Tl2TiF6 [P-3m1]; HSE06 hybrid DFT; calculated least direct gap: 5.79 eV; density: 6.09 g/cm³; energy above competing phases: -20 meV/atom
CICl₄ [I4/mmm, #139]; r2SCAN+D4; calculated least direct gap: 2.05 eV
Ba₆Sb₃Te₂F₁₁ [P3m1, #156]; HSE06+D3; calculated least direct gap: 0.55 eV; density: 5.53 g/cm³
LiZn2InO4 [Pc]; HSE06 hybrid DFT; calculated least direct gap: 2.82 eV
Tl4ZrS4 [P-1]; HSE06 hybrid DFT; calculated least direct gap: 2.13 eV
Pb₂AlSbO₆ [R3m, #160]; HSE06 hybrid DFT; calculated least direct gap: 4.00 eV; density: 9.13 g/cm³; energy above competing phases: 95 meV/atom
Hf₃Cl₁₀ [P1̄, #2]; DFT (PBEsol); calculated least direct gap: 1.00 eV
KZnSb [P6̄m2, #187]; HSE06 hybrid DFT; calculated least direct gap: 1.40 eV
NaAuS2 [C2/m]; HSE06 hybrid DFT; calculated least direct gap: 2.01 eV
Sr₂NbO₃N [Immm, #71]; HSE06 hybrid DFT; calculated least direct gap: 1.20 eV; density: 5.37 g/cm³; energy above competing phases: 49 meV/atom
LiSrLaSe₃ [Imm2, #44]; HSE06 hybrid DFT; calculated least direct gap: 3.11 eV
Hg2CdBr2F4 [P-3m1]; r2SCAN+D4; calculated least direct gap: 0.80 eV